hexagonal Au4Mg6Sr (P-6m2), neutral Mg monovacancy (VMg) (12-fold site), 33-atom cell, from the pure elements; rev-vdW-DF2 (remark: doubtful: it includes the strain energy of another functional's geometry); ΔEf 1.32 eV